HCOO* dissociation to HCO* + O* at the (211) surface of iridium by harmonic transition-state theory on optB88-vdW//rev-vdW-DF2 (remark: the same calculation in rev-vdW-DF2 missed its lab check on barriers) => log10 of the forward rate constant in s⁻¹ (200 °C) -1.8, log10 of the forward rate constant in s⁻¹ (300 °C) 0.7, log10 of the forward rate constant in s⁻¹ (400 °C) 2.4, log10 of the backward rate constant in s⁻¹ (300 °C, per site at unit coverages) 0.4
surface reaction CH3NH2_ads → CH3_ads + NH2_ads over Mo(110) by harmonic transition-state theory on r²SCAN+rVV10//rev-vdW-DF2 (remark: the same calculation in rev-vdW-DF2 missed its lab check on barriers; a lower path, on which other bonds change too, may exist; probably too high; only an estimate, as no saddle converged) => log10 of the forward rate constant in s⁻¹ (200 °C) -1.5, log10 of the forward rate constant in s⁻¹ (300 °C) 0.9, log10 of the forward rate constant in s⁻¹ (400 °C) 2.6, log10 of the backward rate constant in s⁻¹ (300 °C, per site at unit coverages) -11.6, log10 of the reaction probability per collision from the gas (300 °C) -3.8
the reaction Co(Cp)* + H* → Co* + CpH* on Co/Si-terminated CoSi(100) by harmonic transition-state theory on rev-vdW-DF2 (remark: this method missed its lab check on barriers; the saddle is only one stage's, and another may be higher; DFT didn't follow the whole path) => log10 of the forward rate constant in s⁻¹ (200 °C, per site at unit coverages) -20.4, log10 of the forward rate constant in s⁻¹ (300 °C, per site at unit coverages) -14.8, log10 of the forward rate constant in s⁻¹ (400 °C, per site at unit coverages) -10.8, log10 of the backward rate constant in s⁻¹ (300 °C, per site at unit coverages) 0.0
surface reaction Ru(C2H4)Cl(CO)3_ads → RuCl(CO)3_ads + C2H4_ads over Ru(0001) by harmonic transition-state theory on r²SCAN+rVV10//rev-vdW-DF2 (remark: the same calculation in rev-vdW-DF2 missed its lab check on barriers; a ligand is bound by another atom than usual; only an estimate, as no saddle converged) => log10 of the forward rate constant in s⁻¹ (200 °C) 4.5, log10 of the forward rate constant in s⁻¹ (300 °C) 6.2, log10 of the forward rate constant in s⁻¹ (400 °C) 7.5
reaction Ti(CH3CH(CH3)O)3(CH3C(CH3)O)* → Ti(CH3CH(CH3)O)3* + CH3C(CH3)O* on Al-terminated Al3Ti(110) by harmonic transition-state theory on r²SCAN+rVV10//rev-vdW-DF2 (remark: the same calculation in rev-vdW-DF2 missed its lab check on barriers) => log10 of the forward rate constant in s⁻¹ (200 °C) 1.5, log10 of the forward rate constant in s⁻¹ (300 °C) 3.6, log10 of the forward rate constant in s⁻¹ (400 °C) 5.1, log10 of the backward rate constant in s⁻¹ (300 °C, per site at unit coverages) 7.2
dissociation of SiHN(C(CH3)(NCH3))(CH3)* into Me-amd* and SiH* on Ni(111), Me-amd: N,N'-dimethylacetamidinate by harmonic transition-state theory on r²SCAN+rVV10//rev-vdW-DF2 (remark: the same calculation in rev-vdW-DF2 missed its lab check on barriers) => log10 of the forward rate constant in s⁻¹ (200 °C) 10.4, log10 of the forward rate constant in s⁻¹ (300 °C) 10.9, log10 of the forward rate constant in s⁻¹ (400 °C) 11.2, log10 of the backward rate constant in s⁻¹ (300 °C, per site at unit coverages) 9.4
the reaction Mo((CH3)3CN)2(N(CH3)2)2* → Mo((CH3)3CN)2(N(CH3)2)* + N(CH3)2* on Si-terminated tetragonal MoSi2(112) precovered with 15.7 Si per nm², 1.65 nm² cell by harmonic transition-state theory on r²SCAN+rVV10//rev-vdW-DF2 (remark: the same calculation in rev-vdW-DF2 missed its lab check on clean surfaces' barriers; the surface itself rearranges; the layer rearranges into a lower form than its reference; the search may have missed a lower arrangement of the layer; the layer is metastable; may be too fast, as any rise to the separated fragments isn't counted) => log10 of the forward rate constant in s⁻¹ (200 °C) 7.4, log10 of the forward rate constant in s⁻¹ (300 °C) 8.3, log10 of the forward rate constant in s⁻¹ (400 °C) 8.9, log10 of the reaction probability per collision from the gas (300 °C) 0.0
the reaction (EtCp)* → cyclo[C(CHCH3)CHCHCHCH]* + H* on Rh(211) by harmonic transition-state theory on RPBE//rev-vdW-DF2 => log10 of the forward rate constant in s⁻¹ (200 °C) 8.5, log10 of the forward rate constant in s⁻¹ (300 °C) 9.3, log10 of the forward rate constant in s⁻¹ (400 °C) 9.8, log10 of the backward rate constant in s⁻¹ (300 °C, per site at unit coverages) 8.1
decomposition of surface-bound Co(CH2CHCH2) to Co* and CH2CHCH2* on Al/Co-terminated CoAl (110) by harmonic transition-state theory on RPBE//rev-vdW-DF2 (remark: the program warned about an electronic state; the saddle has no imaginary mode on a rigid slab) => log10 of the forward rate constant in s⁻¹ (200 °C) 1.8, log10 of the forward rate constant in s⁻¹ (300 °C) 3.6, log10 of the forward rate constant in s⁻¹ (400 °C) 4.8
reaction NH3* + Cl* → NH2* + HCl* on Al-terminated Al3Ta(110) by harmonic transition-state theory on rev-vdW-DF2 (remark: this method missed its lab check on barriers; a lower minimum lies just before the saddle) => log10 of the forward rate constant in s⁻¹ (200 °C, per site at unit coverages) -0.9, log10 of the forward rate constant in s⁻¹ (300 °C, per site at unit coverages) 1.3, log10 of the forward rate constant in s⁻¹ (400 °C, per site at unit coverages) 2.9
splitting of CHCHCHCHCH* into CHCHCHCH* + CH* on the mixed nitrogen/titanium-terminated TiN(100) surface by harmonic transition-state theory on RPBE//rev-vdW-DF2 => log10 of the forward rate constant in s⁻¹ (200 °C) -4.3, log10 of the forward rate constant in s⁻¹ (300 °C) -1.3, log10 of the forward rate constant in s⁻¹ (400 °C) 0.8, log10 of the backward rate constant in s⁻¹ (300 °C, per site at unit coverages) 7.6
reaction AlCpCl2* → AlCl2* + (Cp)* on Al/Sc-terminated Al3Sc(111) by harmonic transition-state theory on optB88-vdW//rev-vdW-DF2 (remark: the same calculation in rev-vdW-DF2 missed its lab check on barriers; the surface itself rearranges; no saddle, as the path falls straight to the products) => log10 of the forward rate constant in s⁻¹ (200 °C) 11.0, log10 of the forward rate constant in s⁻¹ (300 °C) 11.2, log10 of the forward rate constant in s⁻¹ (400 °C) 11.3, log10 of the backward rate constant in s⁻¹ (300 °C, per site at unit coverages) 6.1, log10 of the reaction probability per collision from the gas (300 °C) 0.0
surface reaction SiH(CH3)2_ads → SiHCH3_ads + CH3_ads over Cu(111) by harmonic transition-state theory on optB88-vdW//rev-vdW-DF2 (remark: the same calculation in rev-vdW-DF2 missed its lab check on barriers) => log10 of the forward rate constant in s⁻¹ (200 °C) -1.3, log10 of the forward rate constant in s⁻¹ (300 °C) 1.1, log10 of the forward rate constant in s⁻¹ (400 °C) 2.8, log10 of the backward rate constant in s⁻¹ (300 °C, per site at unit coverages) 9.3
SiCl2CH2CHCH2* decomposition to CH2CHCH2* + SiCl2* on an Si-terminated PtSi(011) slab with axes labelled so that b < a < c by harmonic transition-state theory on r²SCAN+rVV10//rev-vdW-DF2 (remark: the same calculation in rev-vdW-DF2 missed its lab check on barriers) => log10 of the forward rate constant in s⁻¹ (200 °C) 0.1, log10 of the forward rate constant in s⁻¹ (300 °C) 2.7, log10 of the forward rate constant in s⁻¹ (400 °C) 4.4, log10 of the backward rate constant in s⁻¹ (300 °C, per site at unit coverages) 4.6
SiH2Br(ads) → SiHBr(ads) + H(ads) on Si-terminated Mo3Si(110) by harmonic transition-state theory on RPBE//rev-vdW-DF2 => log10 of the forward rate constant in s⁻¹ (200 °C) 8.1, log10 of the forward rate constant in s⁻¹ (300 °C) 9.0, log10 of the forward rate constant in s⁻¹ (400 °C) 9.6, log10 of the backward rate constant in s⁻¹ (300 °C, per site at unit coverages) 10.2
elementary step WOI2* + * → WI2* + O* on tetragonal WSi2(112) with Si termination by harmonic transition-state theory on RPBE//rev-vdW-DF2 (remark: the surface itself rearranges; the saddle has no imaginary mode on a rigid slab; the barrier may be too low, as DFT didn't follow the whole path) => log10 of the forward rate constant in s⁻¹ (200 °C) 7.8, log10 of the forward rate constant in s⁻¹ (300 °C) 8.6, log10 of the forward rate constant in s⁻¹ (400 °C) 9.2, log10 of the backward rate constant in s⁻¹ (300 °C, per site at unit coverages) 2.9